First-principles data

Ba2 Zn1 [Amm2, #38], in the Ba2Au lattice; HISS; theoretical band gap 0.00 eV
In2 N4 Sc1 Y1 [P4mm, #99], -2% [001] uniaxial strain; DFT (r2SCAN); E_strained − E_unstrained 4.116 meV per atom; tension-positive uniaxial stress -5.133 GPa
Ge2 Ta1 Ti2 Zr1 [P4mm, #99]; optB86b-vdW (remark: doubtful: it includes the strain energy of another functional's geometry); formation energy per atom -0.61 eV/atom
Ba1 F6 Re1 [R-3, #148]; optB88-vdW; maximum local spin moment 2.489 μB
ordered In0.4Al0.6P0.6As0.4 [R3m, #160]; DFT (PBEsol); elastic tensor component C13 40.06 GPa; elastic tensor component C33 139.4 GPa; elastic tensor component C44 31.76 GPa; Voigt-Reuss-Hill Poisson ratio ν_VRH 0.283; empirically estimated Vickers hardness 5.527 GPa; longitudinal wave speed cL in a polycrystal 5.542 km/s
WMnCoGa [I4/mmm]; hybrid DFT (HSE06); theoretical band gap 0.00 eV
L12-ordered Fe3Pt; r2SCAN+rVV10; electronic DOS in a window of about ±0.4 eV centered on the Fermi energy 0.870 states/eV per atom; spin polarisation of the electronic states near the Fermi level -73.42 %; maximum local spin moment 3.103 μB [experimental value: ordered moment 2.7 μB (ordered fcc, for Fe)]
In2 Mg1 O4 [R3m, #160]; hybrid DFT (HSE06); theoretical minimum direct energy gap 2.896 eV
Ba3 Nb2 O9 Sr1 [P-3m1, #164], -1.5% biaxial strain parallel to (10-10); DFT (r2SCAN); lowest ω_opt(Γ) (< 0 if imaginary) -103.1 cm⁻¹
Pd2 Re1 [Cmcm, #63]; DFT (PBEsol) (remark: without LO-TO splitting); highest phonon wavenumber at q = 0 (without LO–TO splitting) 246 cm⁻¹
Li2HgSnSeTe3 [Cm], +2.4% uniaxial strain along [010], other dimensions held; evGW@r2SCAN; theoretical band gap 1.47 eV
Ac1 Lu1 Se3 [Cmcm, #63]; DFT (PBEsol); directionally averaged hole effective mass (harmonic mean) 0.384 m0; isotropic shear modulus μ (Hill approximation) 33.16 GPa; aggregate Young's modulus Y (VRH) 85.18 GPa; Voigt-Reuss-Hill Poisson ratio ν_VRH 0.284; longitudinal wave speed cL in a polycrystal 3.738 km/s
MgTlO6I [P312]; DFT (LDA); elastic tensor component C13 89.56 GPa; elastic tensor component C33 180.8 GPa; elastic tensor component C44 45.20 GPa; Voigt-Reuss-Hill Poisson ratio ν_VRH 0.322; longitudinal wave speed cL in a polycrystal 5.448 km/s; vt (polycrystal) 2.793 km/s
Nb4 W1 [R-3m, #166]; hybrid DFT (HSE06); formation energy per atom -0.02 eV/atom
ordered Cd0.2Zn0.8Te [P3m1, #156]; Stillinger-Weber (force field); lowest ω_opt(Γ) (< 0 if imaginary) 16.07 cm⁻¹
C3 Nb4 [R3m, #160]; DFT (PBEsol); D_calc 7.907 g/cm3; mean nearest-neighbour distance 2.183 Å; lattice constant a 3.118 Å; c-axis lattice parameter 30.50 Å; average first-shell bond length around the Nb site 2.207 Å
Al1 Mo1 V2 [P4_2/mmc, #131]; PET-OMAD-S (machine-learned potential); lowest ω_opt(Γ) (< 0 if imaginary) 139.2 cm⁻¹
NiPt5Co2 [I4/mmm]; LDA (VWN); electronic DOS in a window of about ±0.4 eV centered on the Fermi energy 1.401 states/eV per atom; spin polarisation of the electronic states near the Fermi level -51.33 %; maximum local spin moment 1.875 μB
LaCO3F [P-62m], +3.6% shear strain between [0001] and [11-20]; r2SCAN+D4; theoretical minimum direct energy gap 4.931 eV
MgLa2GeO6 [C2/m]; DFT (PBEsol) (remark: without LO-TO splitting); highest phonon wavenumber at q = 0 (without LO–TO splitting) 705 cm⁻¹
CaCu2In [P4/mmm]; PET-OMAD-S (machine-learned potential); formation energy per atom 0.01 eV/atom
ordered Mg0.25Zn0.75S0.75Se0.25 [Amm2, #38], -2% biaxial strain parallel to (001); PET-OMAD-S (machine-learned potential); volume 20.5 Å³/atom
TaSe2H [R3m]; PET-OMAD-S+D3(BJ) (machine-learned potential); isotropic shear modulus μ (Hill approximation) 34.05 GPa; aggregate Young's modulus Y (VRH) 86.07 GPa; elastic tensor component C11 200.4 GPa; elastic tensor component C12 56.49 GPa; elastic tensor component C13 23.96 GPa; elastic tensor component C33 54.71 GPa
Al1 As2 B2 P1 [Imm2, #44], -1% [010] uniaxial strain; GW (G₀W₀@PBE); theoretical minimum direct energy gap 1.948 eV
As1 Na2 S4 Sc1 [P2/m, #10]; r2SCAN+D3(BJ)-ATM; me* 0.31 m0
Ga2 Gd1 Ir2 [I4/mmm, #139], -2% [001] uniaxial strain; PBEsol+SOC; electronic DOS in a window of about ±0.2 eV centered on the Fermi energy 0.530 states/eV per atom; maximum local spin moment 6.764 μB; maximum absolute local orbital moment 0.038 μB
ordered Rb0.5Li0.5Cl [P4/nmm, #129], +0.8% [001] uniaxial strain; PBEsol+D3(BJ); theoretical band gap 4.74 eV
Hg1 Pb3 Se2 Te2 [R3m, #160]; PET-MAD-S 1.6 (machine-learned potential); lowest ω_opt(Γ) (< 0 if imaginary) 28.64 cm⁻¹
As1 La1 Ru2 Si1 [I4mm, #107], at a pressure of 4 GPa; DFT (r2SCAN); lowest ω_opt(Γ) (< 0 if imaginary) 124.0 cm⁻¹
Co8 N1 [Fm-3m, #225], shear strain of +3% between the [001] and [110] directions; SevenNet-0 (machine-learned potential) (remark: without LO-TO splitting); highest phonon wavenumber at q = 0 (without LO–TO splitting) 479 cm⁻¹
ordered AuBr1.5Cl0.5 [Pm, #6]; rev-vdW-DF2; volume 28.4 Å³/atom
VHfCN [I-4m2]; r2SCAN+SOC; electronic DOS in a window of about ±0.2 eV centered on the Fermi energy 0.422 states/eV per atom